Calculated properties

According to r²SCAN+rVV10//rev-vdW-DF2, CH2C(C)C* dissociation into CH2CC* and C* on Ru(0001) (remark: not checked against measurements) has a reaction energy at infinite separation of the adsorbed species of -0.77 eV.